Within r²SCAN, GaAl5N3As3 (space group P3m1) (on the lattice of GaAl5N3P3) is found to have a mean nearest-neighbour (NN) spacing of 2.028 angstrom and a mean As-site bond distance (CN = 4) of 2.305 angstrom.